With r²SCAN, we obtain for Ca3 Ga7 Zn4 in Immm a G of 41 GPa and a Young's modulus of 102 GPa.